First-principles data

berndtite (tin disulfide) [#164], Re replacing Sn, substituted fraction x = 1/9 by optB86b-vdW (remark: doubtful: the moment doesn't fit the electron count, so bands are partly filled on this k-mesh) -> calculated largest energy gap near the Fermi level 0.329 eV, calculated HOMO-LUMO gap 0.000 eV [expt.: undoped SnS2 (berndtite, P-3m1): band gap 2.1 eV]